Relaxed structures from a DFT study of the aqueous cleavage of the Si-C bond of Si(OH)3-CH2Si(OH)3 (a cluster model of SiC or SiCO) by HF2⁻; 3 further explicit waters

They can include metastable forms and fragments. Learned potentials proposed many of the starting structures.

The reactants' complex (1 C, 2 F, 15 H, 9 O and 2 Si atoms, charge -1, singlet), relaxed in B3LYP-D4 in a continuum of water:
29
pbc="F F F"
O -0.667 1.782 -0.817
Si -1.453 1.183 0.504
O -3.084 1.411 0.376
O -0.959 2.065 1.795
C -1.199 -0.642 0.684
Si 0.492 -1.364 0.958
O 1.51 -0.971 -0.285
O 1.199 -0.874 2.349
O 0.385 -3.001 1.119
F 0.501 -1.964 -2.504
F -0.414 -3.786 -1.409
O 1.728 1.808 2.235
O 2.134 1.745 -0.44
O -0.829 0.274 -3.022
H -0.732 1.242 -1.654
H -3.41 2.316 0.258
H 0 2.065 2.03
H -1.6 -1.114 -0.232
H -1.84 -0.99 1.514
H 1.222 -1.275 -1.184
H 1.447 0.078 2.426
H 0.059 -3.466 0.32
H -0.014 -2.973 -1.941
H 2.042 1.909 1.297
H 2.307 2.348 2.793
H 1.204 1.976 -0.653
H 2.099 0.763 -0.45
H -1.75 0.046 -3.219
H -0.379 -0.591 -2.851

The products' complex (1 C, 2 F, 15 H, 9 O and 2 Si atoms, charge -1, singlet), relaxed in B3LYP-D4 in a continuum of water:
29
pbc="F F F"
O -1.118 0.619 1.251
Si -1.94 -0.445 0.311
O -3.436 0.259 0.238
O -1.29 -0.546 -1.205
C -1.967 -2.159 0.991
Si 2.071 -1.489 -0.86
O 0.858 -2.095 -1.76
O 2.293 0.091 -1.183
O 1.957 -1.802 0.719
F 3.354 -2.31 -1.391
F 1.097 -0.037 2.279
O -0.168 2.934 0.129
O 2.315 1.797 0.831
O 0.061 1.516 -2.238
H -0.249 0.332 1.684
H -4.083 -0.115 -0.378
H -0.903 0.274 -1.628
H -2.538 -2.831 0.331
H -2.43 -2.179 1.99
H -0.014 -1.645 -1.62
H 2.381 0.748 -0.424
H 1.609 -1.105 1.371
H -0.942 -2.554 1.075
H -0.636 2.2 0.597
H -0.636 3.75 0.362
H 1.912 1.174 1.49
H 1.564 2.379 0.585
H 0.91 1.067 -2.038
H -0.033 2.17 -1.508

An intermediate (1 C, 2 F, 15 H, 9 O and 2 Si atoms, charge -1, singlet), relaxed in B3LYP-D4 in a continuum of water:
29
pbc="F F F"
O -0.385 1.208 2.943
Si 0.217 0.903 1.432
O -0.348 2.128 0.48
O 1.855 1.02 1.401
C -0.394 -0.774 0.959
Si 0.053 -1.429 -0.741
O 1.112 -0.582 -1.757
O -0.603 -2.874 -1.289
O -1.302 -0.514 -1.516
F 1.46 -2.33 -0.101
F -3.512 -0.341 -0.729
O 3.181 -1.329 1.696
O 0.764 2.108 -1.986
O -3.159 2.207 0.298
H -0.179 2.063 3.35
H 0.029 2.193 -0.438
H 2.39 0.201 1.561
H -1.493 -0.737 1.051
H -0.032 -1.478 1.726
H 2.04 -0.839 -1.659
H -0.068 -3.648 -1.061
H -1.321 -0.563 -2.483
H -2.487 -0.451 -1.09
H 4.073 -1.307 1.318
H 2.629 -1.792 1.025
H 0.904 1.128 -2.016
H 0.115 2.292 -2.681
H -2.179 2.222 0.353
H -3.36 1.313 -0.047
